{"formula": "YTiIr2Ga", "sg": "I-4m2", "xc": "r2SCAN", "ρλ along the worst axis [×10⁻¹⁶ Ω m²]": 21.1}
{"formula": "orthorhombic La3Rh3Zn", "sg": "No. 63", "xc": "r2SCAN", "ρλ along the worst axis [×10⁻¹⁶ Ω m²]": 38.4}
{"formula": "tetragonal YMg3Pd12", "sg": "No. 123", "xc": "r2SCAN", "ρλ along the worst axis [×10⁻¹⁶ Ω m²]": 18.1}
{"formula": "tetragonal Ti3Co2Zn", "sg": "No. 123", "xc": "r2SCAN", "ρλ along the worst axis [×10⁻¹⁶ Ω m²]": 166}